Calculated properties

With r2SCAN ΔSCF on r2SCAN+rVV10 geometries, we obtain for a surface Rh atom (bonded to 9 Rh, and to C of the adsorbate; 0.1 Å above the adsorbate-free surface's top heavy atom; one of 4 alike) beside intact adsorbed dicobalt hexacarbonyl tert-butylacetylene on pristine Rh(111) (1.01 nm⁻² coverage) (remark: its lab check passed, but had no case like this; at best metastable, as a reacted form is lower) a core-level Rh 3d5/2 binding energy (from the Fermi level, calibrated to one measured line) of 307.02 eV, a core-level Rh 3d5/2 binding-energy shift (relative to the substrate's own line) of -0.20 eV, an initial-state part of the Rh 3d5/2 shift (relative to the substrate's own line) of -0.36 eV and a final-state (screening) part of the Rh 3d5/2 shift (relative to the substrate's own line) of 0.16 eV.